Calculated properties

| Compound | Symmetry | System | Theory | Remark | Result |
|---|---|---|---|---|---|
| orthorhombic KCN | Pmmn, No. 59 | - | WC+SOC | - | calculated smallest valence-to-conduction band gap at the same k-point 5.450 eV |
| ordered K0.5Na0.5CaBr3 | R3, No. 146 | - | DD-PBE0+SOC | - | calculated bandgap 7.14 eV |
| K2AgSbO4 | I-4, No. 82 | +2% biaxial strain in the (001) plane, other dimensions held | GGA-PBEsol | doubtful | ε∞ (isotropic average) 3.831; direction-averaged n(0) 1.957 |
| ordered Cd0.5Zn0.5Al2O4 | R3m, No. 160 | - | optPBE-vdW | - | formation energy -2.65 eV atom⁻¹ |
| Ta2HfC3 | Immm, No. 71 | - | rev-vdW-DF2 | - | formation energy -0.84 eV atom⁻¹ |
| RbTaF6 | Fm-3m, No. 225 | +1% uniaxial strain along [001] | r²SCAN | - | static dielectric constant ε0 3.4 |
| ordered YAl0.5In0.5Br4 | P-1, No. 2 | on the lattice of Y2AlInI8 | evGW@r²SCAN | - | calculated smallest valence-to-conduction band gap at the same k-point 5.021 eV |
| B2PSb | R3m, No. 160 | -1% uniaxial strain along [11-20] | r²SCAN | - | unit-cell parameter a 3.470 angstrom; unit-cell parameter c 34.10 angstrom; ρ 4.915 g/cm3; mean nearest-neighbour distance 2.047 angstrom; shortest Sb nearest-neighbour distance 2.167 angstrom; distance from antimony to the furthest atom in its first coordination sphere 2.293 angstrom |